compound, space group, case, theory, remark, result
pristine (100) surface of TiN, -, "reaction [C4H9S]* + Mo(C6H6)2 → [C4H9S]Mo(C6H6)* + C6H6 at a full inhibitor layer of butanethiol (bound by BuSH → C4H9S* + ½ H2; 5.6 per nm²), less one molecule per cell,, 1.78 nm² cell", rev-vdW-DF2//r2SCAN+rVV10, "not checked against measurements; a structure isn't fully relaxed; from a constrained structure, not a true saddle; the reference layer relaxed to a lower form", ETS − E(separated reactants) 3.23 eV
Cu self-diffusion along the Σ13 (320)[001] symmetric tilt grain boundary in fcc Cu, -, -, r²SCAN, this method missed its lab check; may depend on the cell's width, activation energy for Cu vacancy migration along [2-30] 0.58 eV; Em^SIA along [2-30] for Cu 1.25 eV
"aqueous cleavage of the Si-H bond of SiH-H on an edge of a ten-atom cage cut from silicon and capped with H, as on a (100) face (a cluster model of silicon) by OH⁻", -, "3 further explicit waters, etchant at 1 mol/L, associative path", ωB97M-V/SMD//B3LYP-D4, this method missed its lab check, electronic energy of the exit-channel complex relative to the separated-reactant asymptote -99.7 kJ/mol
SiMe3Cl adsorbed on bare In0.5Ga0.5As(110), -, "coverage 0.69 per nm², intact", rev-vdW-DF2//r2SCAN+rVV10, the same calculation in r2SCAN+rVV10 missed its lab check; the alloy is an ordered stand-in, "E_slab+ads − E_slab − E_ads,free -0.54 eV"
amorphous In-Ga oxide (In:Ga = 3:1), -, "In atom (bonded to 5 O; 3.71 Å from the defect) at an O vacancy (charge 0; the missing O was bonded to 1 In and 2 Ga; nearest metals Ga at 2.0 Å, In at 2.0 Å, Ga at 2.7 Å, Ga at 3.2 Å and In at 3.5 Å)", HSE06 on r2SCAN geometries, "such values missed their lab check, which had only other elements; a learned potential made the glass", indium-115 quadrupolar coupling C_Q 316 MHz
Ir(111) (one adatom), -, "reaction IrCl2(CO)* → IrCl2(CO)(g) at the added Ir atom (originally bonded to 3 Ir), 1.59 nm² cell", RPBE//r2SCAN+rVV10, not checked against measurements; a state may be metastable, desorption energy of the etching product 2.45 eV
amorphous HfO2 with 6.7 OH per nm², -, "reaction [C4H9O3P]H* + MoCl5 → [C4H9O3P]MoCl4* + HCl at a full inhibitor layer of butylphosphonic acid (bound by BuPO3H2 + OH* → PC4H10O3* + H2O; 3.3 per nm²), less one molecule per cell,, 1.19 nm² cell", optB88-vdW//r2SCAN+rVV10, not checked against measurements; one patch of a glass that a learned potential made, "reaction energy to the fully separated products, referenced to the separated reactants -0.25 eV"
[Cu(H3SiO4)(H2O)5]⁺(aq), -, "octahedral, doublet, ligand bound by 1 O, protonated at O ×3; ligand, in any protonation state: silicate", ωB97M-V/SMD//B3LYP-D4 with no outer waters, -, Cu partial atomic charge (IAO) 1.45 e; intrinsic atomic orbital (IAO) charge of the H3SiO4 ligand -0.71 e; ⟨q_IAO⟩ of the H₂O ligands 0.05 e; IAO partial charge of the most positively charged hydrogen atom 0.439 e; spin density condensed to the copper atom 0.79
gas-phase reaction [CH3][N]1[SiH]2[N]([CH3])[C]12[CH3] → [CH3][N]1[SiH]2[N][C]12[CH3] + CH3, -, -, PBE0-D3(BJ), -, enthalpy change for the reaction at 298 K 273.2 kJ/mol; reaction entropy at 298 K and 1 bar 154 J/(mol K)
zinc blende AlN with Yb on 25% of the cation sites, -, "stress-free, one quasi-random Al36Yb12N48 cell", r2SCAN+rVV10, not checked against measurements, energy above the wurtzite phase 110.9 meV per formula unit
an extra O atom in amorphous Ta4N5, -, "mean over cells, without zero-point energy", RPBE on rescaled r2SCAN geometries, not checked against measurements; a lower path may have been missed; for H in metallic glasses such barriers are mostly above the measured ones; a learned potential made the glass, permeability activation energy EΦ per atom referenced to ³O2(g) -0.62 eV
"AlN(0001) with a mixed 3:1 NH2:NH3 termination, one group on every top Al atom", -, "reaction N-H* + HfCp2Me2 → N-Hf(C5H5)Me2* + CpH (HfCp2Me2 = bis(cyclopentadienyl)dimethylhafnium), 1.00 nm² cell, gas at 10 Pa", transition-state theory on HSE06-D3(BJ)//r2SCAN+rVV10, r2SCAN+rVV10 missed its lab check on sticking probabilities; crowded by its periodic images; other bonds change too; the polar slab has an unscreened field, "log10 of net reaction events per site per second at 150 °C, disregarding competing reactions -23.0; log10 of net reaction events per site per second at 250 °C, disregarding competing reactions -18.9; log10 of net reaction events per site per second at 350 °C, disregarding competing reactions -16.1; log10 of net reaction events per site per second at 450 °C, disregarding competing reactions -14.1"
TaN, #187, "Ni diffusion via vacancies, on N's site, paired with a vacancy of N", optB86b-vdW on r2SCAN geometries, not checked against measurements; activation energies built on it missed their lab check, "activation energy for migration within the (001) plane 2.94 eV; upper limit on the migration energy for diffusion in all three dimensions 5.65 eV; E_saddle,max (solute hops) − E_min (solute–vacancy pair) 0.46 eV"
"In-Ga-Zn oxide (amorphous, 2:1:2 metal atomic ratio)", -, "In atom (neighbours O at 2.06, 2.09, 2.12, 2.17 and 2.29 Å; nearest metal In at 3.00 Å; 2.29 Å from the defect) at an O vacancy (charge +1; the missing O was bonded to 2 In and 2 Zn; nearest metals In at 2.3 Å, In at 2.3 Å, Zn at 2.7 Å, Zn at 3.1 Å and In at 3.7 Å)", HSE06 on r2SCAN geometries, not checked against measurements; a learned potential made the glass; it may ionize in a larger cell; this method's Ga and In couplings were 30 to 70% too small in two measured radicals; the isotropic part lacks core polarization; this form is never the stable one in HSE06, isotropic hyperfine constant A_iso of ¹¹⁵In 287 MHz; ¹¹⁵In hyperfine coupling tensor principal component (smallest in magnitude) 281 MHz; middle eigenvalue of the In-115 hyperfine matrix (ordered by magnitude) 281 MHz; ¹¹⁵In hyperfine coupling tensor principal component (largest in magnitude) 298 MHz
gas-phase reaction PH2(iPr) → PH3 + propene, -, -, ωB97M-V//PBE0-D3(BJ), not checked against measurements, ΔH(298 K) of reaction 91.0 kJ/mol; Gibbs free energy change of the reaction at 298 K and 1 bar 46 kJ/mol; Gibbs free energy change of the reaction at 500 K and 1 bar 15 kJ/mol; Gibbs free energy change of the reaction at 700 K and 1 bar -15 kJ/mol
interstitial H in amorphous Ga-Zn oxide (Ga:Zn = 1:5), -, 150-atom sample no. 4, DD-PBE0 + transition-state theory with r2SCAN prefactors, "a learned potential made the glass; the activation energy is too high, to judge by measurements; the highest saddle's energy is only estimated", log₁₀(D / cm² s⁻¹) in charge state +1 at 100 °C -15.5; log₁₀(D / cm² s⁻¹) in charge state +1 at 200 °C -12.5; log₁₀(D / cm² s⁻¹) in charge state +1 at 300 °C -10.6; log₁₀(D / cm² s⁻¹) in charge state +1 at 400 °C -9.3
"Si(110), with one H on each top Si atom", -, "O atom (in C2H5O2; bonded to C, and to Si of the surface) of reacted acetic acid (turned into C2H5O2 (with H from the slab, on Si)), coverage 0.80 per nm²", HSE06 ΔSCF on r2SCAN+rVV10 geometries, not checked against measurements; other products may be lower, O 1s CLS vs. C-bonded O in gas-phase AcOH -1.95 eV
the reaction MoCl5* + SiCl3* → MoCl4* + SiCl4* on Si-terminated tetragonal MoSi2(112), -, -, harmonic transition-state theory on RPBE//rev-vdW-DF2, "a lower path, on which other bonds change too, may exist; further bonds break past the saddle", "base-10 logarithm of the per-site forward rate constant in s⁻¹ at 200 °C and unit coverages -6.1; base-10 logarithm of the per-site forward rate constant in s⁻¹ at 300 °C and unit coverages -2.8; base-10 logarithm of the per-site forward rate constant in s⁻¹ at 400 °C and unit coverages -0.5; log10 of the reverse rate coefficient in s⁻¹ per surface site at 300 °C, for unit coverages of the reacting species 1.8"
SiC, #216, "He interstitial at the (111) coherent twin boundary, a rotation twin, charge 0", PBEsol on r2SCAN geometries, not checked against measurements, "segregation energy for the most stable site in the planar fault, with negative values meaning binding -0.533 eV"
gas-phase dissociation n-C4F9 → CF3CF2CF2CF + F, -, parent molecule: nonafluorobutyl radical, r2SCAN-D4//ωB97X-D3(BJ), not checked against measurements, ΔE_diss(0 K) 5.11 eV
Si vacancy near the interface of SiO2 on 4H-SiC(11-20), -, "6.8 Å into the 4H-SiC from interface 2, at a site bonded to 4 C", HSE06, one site in one model; the defect moves or rebonds away from this site; this method missed its lab check, U_eff (q = +1) 0.70 eV; U_eff (q = 0) 0.07 eV; U_eff (q = -1) 0.33 eV
amorphous ternary oxide containing indium and zinc in a mole ratio of 1 to 3, -, "O atom (bonded to 4 Zn at 1.96 to 2.00 Å), defect-free, quenched sample 4", HSE06 on r2SCAN geometries, such values missed their lab check; a learned potential made the glass, oxygen-17 quadrupolar coupling C_Q -3.78 MHz
GaAs, #216, "beryllium on the gallium sublattice at the As-core 90° Shockley partial dislocation, Burgers vector 1/6⟨112⟩, line along ⟨110⟩, glide plane (111), core structure: glide set, with the double-period reconstruction, one defect per 16.0 Å of line", dielectric-dependent r2SCAN hybrid on r2SCAN geometries, "the same calculation in r2SCAN missed its lab check in Si; includes the potential of a charged line, which depends on the cell", "defect–dislocation interaction energy at defect charge q = -1, with attraction counted as positive 0.42 eV"
"In-Ga-Zn oxide (amorphous, 1:2:1 metal atomic ratio)", -, "O atom (bonded to 4 In; 2.58 Å from the defect) at an O vacancy (charge +2; the missing O was bonded to 2 In and 1 Ga; nearest metals Ga at 2.0 Å, In at 2.0 Å, In at 2.9 Å, In at 3.4 Å and Ga at 3.5 Å)", HSE06 on r2SCAN geometries, "such values missed their lab check; a learned potential made the glass; includes a lasting rearrangement of the glass; the sign means little, as η is near 1", oxygen-17 quadrupolar coupling C_Q -3.63 MHz